First-principles data

* Ni3O8Pd [No. 166], temperature: 300: r²SCAN lattice thermal conductivity in its best direction at 300 K by the Boltzmann equation in r2SCAN 94.30 W/(m K), mean lattice thermal conductivity with one isotope of each element at 300 K by the Boltzmann equation in r2SCAN 94.43 W/(m K), share of the heat-carrying phonons' scattering that is by four-phonon collisions at 300 K by the Boltzmann equation in r2SCAN 2.0 %, free path beyond which half of the heat is carried at 300 K by the Boltzmann equation in r2SCAN 193.8 nm, lattice thermal conductivity along a at 300 K by the Boltzmann equation in r2SCAN 78.96 W/(m K), lattice thermal conductivity along b at 300 K by the Boltzmann equation in r2SCAN 78.96 W/(m K)
* LuNO4 [No. 82]: r2SCANh theoretical band gap 4.22 eV
* BCoO3 (10-12) surface [No. 163], NM calculation: r²SCAN ionization energy 7.09 eV
* lanthanum orthotantalate (LaTaO4) [No. 15]: HSE theoretical least direct gap 5.87 eV, theoretical band gap with spin-orbit coupling 5.69 eV